First-principles data

PtP$_{2}$S$_{6}$ [C2, #5], platinum vacancy, defect formation energy minimized over growth conditions by r2SCAN+rVV10 with HSE06 band edges (remark: further charges may be stable) -> formation energy with Fermi level in mid gap 2.50 eV
Sr$_{3}$Ga$_{2}$P$_{4}$ [C2/c, #15], gallium antisite on the strontium site, Wyckoff position 8f (0.12, 0.37, 0.54), at the chemical potential limit most favorable to the defect by r2SCAN with HSE06 band edges (remark: further charges may be stable) -> formation energy with Fermi level in mid gap 1.26 eV